orthorhombic K2HI2O6Cl (Pca21) by r2SCAN -> r2SCAN gap without the coupling 3.54 eV
tetragonal Zn2PtCo (P4/mmm) by r2SCAN -> interband ε2 (3 eV) 11, interband ε2 (5 eV) 7.0
monoclinic Y11La4S22 (C2/m) by r2SCAN -> bulk modulus 75 GPa
C12H16O3S (P21) by r²SCAN+rVV10 -> field gradient Vzz (S) -18.7 ×10²¹ V/m², field gradient's asymmetry (S) 0.28, quadrupole coupling size (S) 31.3 MHz, highest NQR line (S) 15.9 MHz
tetragonal Ga4Au3MgBa2 (P-4m2) by r2SCAN -> nearest neighbours (Au–Ga) 2.66 Å, nearest neighbours (Mg–Ga) 2.74 Å, nearest neighbours (Ba–Ga) 3.52 Å
monoclinic W2LaTlO8 (C2/m) by r2SCAN -> mean Bader charge (Tl) 0.83 e, mean Bader charge (La) 2.31 e, mean Bader charge (W) 3.06 e, mean Bader charge (O) -1.16 e
monoclinic Ag2RbBr6 (C2/m) by r²SCAN+rVV10 -> interband ε2 (3 eV) 0.54, interband ε2 (5 eV) 1.2
Fe4Al3Si (P4/mmm) by r2SCAN -> resistivity times mean free path along worst axis 68.4 ×10⁻¹⁶ Ω m²
La3RuIn3Ge2 (P-62m) by r2SCAN -> states at the Fermi level per eV per atom of its element (La 5d) 0.64, states at the Fermi level per eV per atom of its element (La 4f) 0.047, states at the Fermi level per eV per atom of its element (Ru 4d) 0.61, states at the Fermi level per eV per atom of its element (In 5s) 0.028, states at the Fermi level per eV per atom of its element (In 5p) 0.26, states at the Fermi level per eV per atom of its element (Ge 4s) 0.009
orthorhombic MnCrHf (Imma) by r2SCAN -> interband ε2 (0.5 eV) 33, interband ε2 (0.75 eV) 38, interband ε2 (1 eV) 46, interband ε2 (1.25 eV) 38, interband ε2 (1.5 eV) 30, interband ε2 (2 eV) 22
Ra4Cu2Sc2O9 (Fmmm) by r²SCAN+U -> sizes of spin moments (with spin-orbit coupling, Cu) 0.43 μB
rhombohedral AlCo4Fe2Si (R-3m) by r2SCAN -> permittivity at 633 nm (ε1) 24, permittivity at 633 nm (ε2) 29